According to PBE, Os2P (Fm-3m) has an E_form of 0.16 eV/atom.